Simulation summary

| Crystal | Space group | System | Method | Remark | Result |
|---|---|---|---|---|---|
| monoclinic HfO<sub>2</sub> | P2<sub>1</sub>/c, monoclinic | Si<sub>Hf</sub>–Ba<sub>Hf</sub> | r2SCAN meta-GGA | the host may rearrange around Ba_Hf–Si_Hf(0) | transition level above valence band (0/-2) 1.12 eV |
| ZnTe | - | Vac<sub>Zn</sub>–P<sub>Te</sub> | HSE06 hybrid DFT | P_Te–v_Zn can rearrange into a lower defect | transition level above valence band (-1/-2) 0.65 eV; transition level below conduction band (-1/-2) 1.59 eV; transition level above valence band (-2/-3) 1.66 eV; transition level below conduction band (-2/-3) 0.57 eV |